First-principles data

| Crystal | Space group | Case | Theory | Remark | Result | experiment |
|---|---|---|---|---|---|---|
| D022 Al₃Ti | - | under 9 GPa | rVV10 | - | near-Fermi-level density of states (DOS, window half-width ≈ 0.2 eV) 0.411 states/eV per atom; average Fermi velocity 4.758 10⁵ m/s | - |
| WZ InP | - | - | DFT-PBEsol | - | ΘD (elastic) 292.4 K | InP (F-43m): Debye temperature 420 K |
| CdHgS2 | P-4m2 | - | DFT (LDA) | - | volume per atom 24.3 Å³/atom | - |
| rock-salt YAs | Fm-3m | -3% biaxial strain in the (001) plane | DFT-r2SCAN | - | energy difference ΔE with respect to the unstrained lattice 32.03 meV atom⁻¹; half-trace of the in-plane stress tensor (compression negative) -7.494 GPa | - |
| Al₂InPAs₂ | I-4m2 | - | DFT (LDA) | - | elastic stiffness coefficient c13 56.18 GPa; elastic stiffness coefficient c33 105.3 GPa; elastic stiffness coefficient c44 49.08 GPa; Voigt-Reuss-Hill Poisson ratio ν_VRH 0.278; hardness (Vickers, empirical estimate) 5.800 GPa; isotropic aggregate VP 5.459 km s⁻¹ | - |
| B3N2P | I-4m2 | - | DFT-PBEsol | - | ΘD (elastic) 1451 K | - |
| Li2CuSb | F-43m | -2% uniaxial strain along [111] | GW (G0W0@PBE) | - | theoretical smallest valence-to-conduction band gap at the same k-point 1.432 eV | - |
| NaAlGe | P4/nmm | - | revPBE+D3(BJ) | - | near-Fermi-level density of states (DOS, window half-width ≈ 0.2 eV) 0.141 states/eV per atom | - |
| ordered Zr₀.₅Ti₀.₅N | P4/mmm | - | DFT-PBEsol | - | mass density 6.479 g/cc; average nearest-neighbor distance 2.200 Å; average bond length from Ti to its 6 closest atoms 2.204 Å; average bond length from Zr to its 6 closest atoms 2.204 Å | - |
| Ta | Im-3m | - | DFT-r2SCAN | - | near-Fermi-level density of states (DOS, window half-width ≈ 0.2 eV) 1.252 states/eV per atom; average Fermi velocity 6.191 10⁵ m/s; orientationally averaged unscreened plasma frequency 8.857 eV; direction-averaged ρλ 4.330 10⁻¹⁶ Ω m² | plasma energy 6.2 eV |
| fluorite CaF₂ | - | +1.5% uniaxial strain parallel to [001] | DFT-PBEsol | - | energy difference ΔE with respect to the unstrained lattice 1.066 meV atom⁻¹; stress along the uniaxial loading direction (positive for tension) 2.131 GPa | - |
| M'-YTaO4 | P2/c | - | PET-OMAD-S (machine-learned potential) | without LO-TO splitting | highest Γ-point phonon frequency 799 cm⁻¹ | highest zone-centre phonon 818 cm⁻¹ (M' (modified monoclinic), powder, Raman-active modes only, Raman spectroscopy) |